First-principles data

crystal; symmetry; system; theory; remark; result
SiN(C(CH₃)(NCH₃))(CH₃) adsorbed on Si-terminated NiSi₂(111); -; -; rev-vdW-DF2; -; "net charge of the adsorbed species by Bader analysis -0.28 e; ΔΦ (after minus before adsorption) at one adsorbate per 1.15 nm² -1.67 eV; wavenumber of the stiffest harmonic adsorbate mode 3079 cm-1"
WF₄Cl⁻(g) → WF₄⁻(g) + Cl(g); -; -; ωB97M-V//ωB97X-D3(BJ); not checked against measurements; dissociation energy (T = 0 K) 3.82 eV
ZnMe2 adsorbed on fluorinated α-Al2O3(0001), with 15.3 bridging F per nm²; -; not dissociated, surface concentration 0.73E14 cm-2; ωB97M-V//r2SCAN+rVV10; not checked against measurements; electronic adsorption energy ΔE_ads, exothermic negative -0.30 eV
aqueous Si–N hydrolysis of the Si(NH₂)F₂-N(SiH₃)₂ cluster model of SiN_x with water as the attacking species; -; +3 explicit H2O, pure H2O, associative; PBE0-D3(BJ)/SMD//B3LYP-D4; this method missed its lab check; "ΔG(INT3, adduct) vs. separated reactants at 25 °C -3.1 kJ mol⁻¹; Gibbs free energy of the fourth transition state (3 H transfers) relative to the separated reactants at 25 °C 27.7 kJ mol⁻¹; relative Gibbs energy of intermediate 4 (adduct, 25 °C, separated reactants taken as zero) -17.2 kJ mol⁻¹; ΔG of TS5 (Si–N cleavage) vs. separated reactants at 25 °C -9.8 kJ mol⁻¹; G_rel of the product complex (25 °C, reference: infinitely separated reactants) -57.9 kJ mol⁻¹"
beta-N₄Si₃; #176; point defect Bi(Si), M_tot = 0 μ_B at q = +1, M_tot = 1 μ_B at q = 0; HISS; "one charge is never the lowest (negative U); this method missed its lab check"; "charge-state transition level (+/0) referenced to the VBM 2.75 eV; charge-state transition level (+/0) under the CBM 3.88 eV"
a-SiO₂ slab with 4.1 surface OH per nm²; -; pyrrole adsorbed, 10 Pa gas pressure, 1.45 nm² cell; transition-state theory on ωB97M-V//r2SCAN+rVV10; "not checked against measurements; one patch of a glass that a learned potential made; the reference surface relaxed to a lower form; the slab has a lower form"; log₁₀ of the equilibrium fractional surface coverage of the undissociated molecule at 250 °C, reactions excluded -4.2
NiB; Cmcm; r2SCAN structure, axes a < c < b; LAK + Boltzmann transport with a constant mean free path; the same calculation in r2SCAN missed its lab check; "ordinary low-field Hall coefficient RH for B ∥ a at 295 K (negative for electrons) 0.807 ×10⁻¹⁰ m³/C; normal Hall coefficient at 295 K (low field along b, negative for n-type conduction) 3.05 ×10⁻¹⁰ m³/C; weak-field ordinary Hall constant at 295 K for a c-axis field (positive if hole-like) 0.639 ×10⁻¹⁰ m³/C; low-field ordinary Hall constant at 295 K, averaged over field directions (positive if hole-like) 1.50 ×10⁻¹⁰ m³/C"
bare Mo(110); -; "reaction [C4H9S]* + Mo(C6H6)2 → [C4H9S]Mo(C6H6)* + C6H6 at a full inhibitor layer of butanethiol (bound by BuSH → C4H9S* + ½ H2; 5.9 per nm²), less one molecule per cell,, 1.54 nm² cell"; rev-vdW-DF2//r2SCAN+rVV10; "not checked against measurements; a structure isn't fully relaxed; from a constrained structure, not a true saddle; its electronic state is in doubt"; transition-state energy relative to the separated reactants 5.06 eV
Ba₅Sn₃; #140; r²SCAN geometry; PBEsol + Boltzmann transport with a constant mean free path; "the same calculation in r2SCAN missed its lab check; so anisotropic that a polycrystal's value can lie far from the mean"; "ordinary low-field Hall coefficient RH for B ∥ a at 295 K (negative for electrons) -69.9 ×10⁻¹⁰ m³/C; weak-field ordinary Hall constant at 295 K for a c-axis field (positive if hole-like) 65.3 ×10⁻¹⁰ m³/C; low-field ordinary Hall constant at 295 K, averaged over field directions (positive if hole-like) -24.8 ×10⁻¹⁰ m³/C"
5-layer stack of BN in Ab Bc Cb Ac Ca stacking; -; stacking sequence read from the bottom up, capital letters denote anions; HSE06 on r2SCAN+rVV10 geometries; not checked against measurements; computed electronic band gap 5.5 eV
gas-phase reaction Zn(C2H5)Br → ZnBr + C2H5; -; -; optB88-vdW//PBE0-D3(BJ); not checked against measurements; 298 K enthalpy of reaction 264.8 kJ mol⁻¹
baddeleyite-type HfO₂; -; point defect Irᵢ, spin magnetic moments of 1 and 0 μB in charge states 0 and -1, respectively, metastable in charge state 0; HISS; one charge is never the lowest (negative U); "mass-weighted displacement ΔQ between charge states 0 and -1 2.90 amu^½ Å; max. atomic displacement, 0/-1 0.16 Å"
TaCl₄⁻ formation through loss of neutral CF₃ in DEA to gaseous Ta(CF₃)Cl₄; -; -; B2GP-PLYP-D3(BJ)//ωB97X-D3(BJ); "not checked against measurements; a ground state's spin is unsure"; 0 K thermochemical limit for the reaction 0.44 eV
the gas-phase dissociation ZrEtCl3 → ZrCl3 + C2H5; -; -; B2GP-PLYP-D3(BJ)//ωB97X-D3(BJ); not checked against measurements; ΔE_diss(0 K) 2.85 eV
InGaZnO4; P2/m; vacancy of O next to interstitial H, with its cations ordered, on the O site with 1 Ga + 3 In neighbours at a mean 2.15 Å, net spin 0 μB at charge +3 and 1 μB at charge +2, in a metastable form at charge +2; HSE06; "one charge is never the lowest (negative U); the pair isn't bound at some charges; an unsure charge correction; such energies were too low in their lab check"; "vertical defect-to-conduction-band transition energy, initial charge +2 1.31 eV; vertical emission energy for radiative capture of a hole by the defect in charge state +2 1.71 eV"
gaseous Pt(OAc); -; name: (acetato)platinum; ωB97M-V//ωB97X-D3(BJ); spin-contaminated; "Pt 5d weight in the hole orbital created by vertical ionization 65 %; O 2p weight in the hole orbital created by vertical ionization 29 %; rms radius of the orbital vacated by ionization without geometry relaxation 1.5 Å"